Within r2SCAN-D4//ωB97X-D3(BJ), the gas-phase dissociation SnMeCl → SnMe + Cl (remark: not checked against measurements) is found to have a bond strength (BDE, 0 K) of 4.02 eV.
the gas-phase dissociation Fe(CO)3(CNMe) → Fe(CO)2(CNMe) + CO (CNMe: methyl isocyanide) was studied in r2SCAN-D4//ωB97X-D3(BJ) (remark: not checked against measurements; a ground state's spin is unsure), where its bond strength (BDE, 0 K) equals 1.67 eV.
Within r2SCAN-D4//ωB97X-D3(BJ), cleavage of the HfCl3–SiH3O bond in gas-phase HfCl3(OSiH3) (remark: not checked against measurements) is found to have a bond strength (BDE, 0 K) of 5.92 eV.
the gas-phase dissociation InH(OMe) → In(OMe) + H was studied in ωB97M-V//ωB97X-D3(BJ) (remark: not checked against measurements), where its bond strength (BDE, 0 K) equals 0.89 eV.
Within ωB97M-V//ωB97X-D3(BJ), cleavage of the MoCl5–NH2 bond in gas-phase MoCl5(NH2) (remark: not checked against measurements) is found to have a bond strength (BDE, 0 K) of 1.23 eV.
the gas-phase dissociation GeMe2(OH)2 → GeMe(OH)2 + CH3 was studied in CCSD(T)//ωB97X-D3(BJ) (remark: not checked against measurements), where its bond strength (BDE, 0 K) equals 3.49 eV.
H atom loss from gaseous GeH2F2 to form GeHF2 was studied in B2GP-PLYP-D3(BJ)//ωB97X-D3(BJ) (remark: not checked against measurements), where its bond strength (BDE, 0 K) equals 3.49 eV.
Within PBE0-D3(BJ)//ωB97X-D3(BJ), F atom loss from gaseous CoHF to form CoH (remark: not checked against measurements) is found to have a bond strength (BDE, 0 K) of 4.93 eV.